Within SevenNet-l3i5 (machine-learned potential), HfSi3S8 (C2/m, #12) is found to have a lowest optical phonon at the zone centre (negative if imaginary) of -151.4 cm⁻¹.
Within PET-OMat-S (machine-learned potential), PtPd2NiGe4 (Pm, #6) (uniaxial strain ∥ [001]: +1.5%) is found to have a volume of 16 Å³/atom.
BaCa5O6 (C2/m) was studied in r2SCAN meta-GGA, where its energy of formation equals -3.1 eV/atom.
Within HSE06 hybrid DFT, Ga2AsP (Pmc21) is found to have a bulk modulus of 79 GPa.
Within r2SCAN meta-GGA, CaPb2Te3 (Immm) (+1% uniaxial strain along [010]) is found to have a volume of 35 Å³/atom.
Within TM, CdMnSSe (Pmm2) is found to have a net moment of 1.2 μB/atom.
dichromium boride (I4/mcm, #140) (uniaxial strain ∥ [001]: +2%) was studied in WC, where its reflectance at 589 nm equals 55.58 %, its refractive index at 589 nm equals 3.557, its extinction coefficient at 589 nm equals 3.357, its refractive index at 193 nm equals 1.355 and its extinction coefficient at 193 nm equals 2.215.
1T-NbS2 (P-3m1) was studied in rev-vdW-DF2, where its volume equals 19 Å³/atom.
Pd4CuIn5 (P3m1, #156) (at the lattice parameters of Ag4CuIn5) was studied in DFT (PBEsol) (remark: doubtful: a control may not isolate what it is meant to, or may not be quite as described), where its density of states within about 0.2 eV of the Fermi level equals 0.457 states/eV per atom.
UPt4Cd (F-43m, #216) was studied in DFT (PBEsol) (remark: not the ground state), where its density equals 17.81 g/cm³, its mean distance to the nearest neighbour equals 2.796 Å, its lattice constant a equals 7.499 Å and its mean distance from the Cd site to its 16 nearest neighbours equals 3.143 Å.
Within HSE06 hybrid DFT, Sr2Cu2O5 (Pbam, #55) (remark: doubtful) is found to have a calculated band gap of 0.4 eV.
Within DFT-LDA, HfW4Se10 (P-3m1, #164) is found to have a density of states within about 0.4 eV of the Fermi level of 0.445 states/eV per atom.